First-principles data

formula & space group & theory & remark & result \\
\hline
CoMnFeS4 & #91 & DFT-HSE06 & - & calculated bandgap energy 0.0 eV \\
TiNbGa & #194 & DFT-r2SCAN & - & EFG tensor eigenvalue Vzz for Ti 3.14 ×10²¹ V/m²; asymmetry parameter of the electric field gradient at Ti 0.00; size of the Ti NMR quadrupolar coupling CQ 18.8 MHz; highest-frequency Ti NQR line 4.02 MHz; EFG tensor eigenvalue Vzz for Nb 3.21 ×10²¹ V/m²; asymmetry parameter of the electric field gradient at Nb 0.00 \\
CaMn6P4 & P-6m2 & DFT-r2SCAN & metallic, and in good metals electrons carry most of the heat & B/G 1.00; longitudinal sound velocity vL 5.44 km s⁻¹; sound velocity vT (shear mode) 3.56 km s⁻¹; mean sound speed 3.90 km s⁻¹; θ_Debye 475 K; theoretical minimum κL 1.2 W/(m·K) \\
TiZn & #123 & DFT-r2SCAN & - & atomic volume 15 Å³/atom \\
Ca4MgAu & F-43m & DFT-r2SCAN & - & N(EF) 0.92 per eV per atom \\
Ag2HgSnTe4 & #121 & r2SCAN+rVV10 & - & B/G 3.52; longitudinal sound velocity vL 3.06 km s⁻¹; sound velocity vT (shear mode) 1.39 km s⁻¹; mean sound speed 1.57 km s⁻¹; θ_Debye 145 K; theoretical minimum κL 0.31 W/(m·K) \\
Ta4Nb4Mo3 & #12 & DFT-r2SCAN & metallic, and in good metals electrons carry most of the heat & B/G 3.93; longitudinal sound velocity vL 4.79 km s⁻¹; sound velocity vT (shear mode) 2.09 km s⁻¹; mean sound speed 2.36 km s⁻¹; θ_Debye 271 K; theoretical minimum κL 0.75 W/(m·K) \\
CoIr3 & #139 & DFT-r2SCAN & - & ⟨ε2^inter⟩ (800–2500 nm) 64 \\